[DFT (r2SCAN)] ordered Zr0.5Ti0.5O2 [I41md, No. 109]: Zr 4d electron count per atom (filled states) = 1.7, barycentre of the filled part of the Zr 4d band referenced to the valence band edge Ev = -3.52 eV, Ti 3d electron count per atom (filled states) = 1.9, barycentre of the filled part of the Ti 3d band referenced to the valence band edge Ev = -3.38 eV, O 2p electron count per atom (filled states) = 4.9, barycentre of the filled part of the O 2p band referenced to the valence band edge Ev = -2.50 eV
[r2SCAN+rVV10] AlS [P63/mmc]: formation energy relative to the convex hull = 39 meV/atom, atomization energy per atom = 4.42 eV/atom, density ρ = 2.24 g cm⁻³